Calculated properties

Pd2Te in P6_3/mmc, #194 was studied in DFT-r2SCAN, where its a equals 3.954 Å, its c equals 8.654 Å, its ρ_calc equals 9.651 g/cm^3 and its mean distance to the closest neighbouring atom equals 2.696 Å.

Within DFT-r2SCAN, vanadium metal in Im-3m, #229 is found to have an a of 2.983 Å, a ρ_calc of 6.371 g/cm^3, a mean distance to the closest neighbouring atom of 2.584 Å, a min. V–1NN distance of 2.584 Å and a distance from V to its farthest first-shell neighbor of 2.584 Å. As measured, it has a = 3.039 Å (bcc, 298 K) and a density of 6.1 g/cm³ (bcc).

HP1-silicon(IV) sulfide was studied in HSE06+D3, where its a equals 6.399 Å, its b lattice parameter equals 7.884 Å, its c equals 5.863 Å, its ρ_calc equals 2.133 g/cm^3, its mean distance to the closest neighbouring atom equals 2.123 Å and its β (conventional cell) equals 103.9 °. Experiment gives SiS2 (orthorhombic, Ibam) a density of 2.04 g/cm³.

Within DFT-r2SCAN, Ta5W3 in R32, #155 ([0001] axis strained uniaxially by -1%) is found to have an a of 7.406 Å, a c of 8.876 Å, a ρ_calc of 17.21 g/cm^3, a mean distance to the closest neighbouring atom of 2.664 Å, a min. W–1NN distance of 2.600 Å and a distance from W to its farthest first-shell neighbor of 3.319 Å.